Calculated properties

orthorhombic ZrMgN2 [Pnma]; HISS; calculated band gap E_g 3.03 eV